A neutral Ga vacancy (V_Ga) (10-fold site) in CuGa5 (I4/mcm) (24 atoms per supercell) was studied in LAK (remark: doubtful), where its electronic density of states near the Fermi level (within about 0.4 eV) equals 0.239 states/eV per atom.